DFT results

Calculations on As7Ca8F8Mg8NO32 in C2 with r2SCANh yield an E_f of -2.65 eV atom⁻¹.
Calculations on Al31FeO48 in R3 with PBE0 yield an E_f of -3.12 eV atom⁻¹.